Calculated properties

compound  symmetry  case  method  M_tot per cell [μB]  maximum atom-resolved spin moment [μB]
monoclinic AlGa5N6  Cm  neutral Ga vacancy (V_Ga) (site 4 of 5), 36-atom cell  GGA-PBEsol  3  0.441
anhydrite (CaSO4)  -  neutral S vacancy (V_S), 36-atom cell  r2SCAN meta-GGA  6  1.292
fluorite CaF2  -  neutral F vacancy (V_F), 24-atom cell  GGA-PBEsol  1  0.030
α-cristobalite GeO2  P41212  Bi dopant on a Ge site (Bi_Ge), 1 in 8  GGA-PBE  1  0.178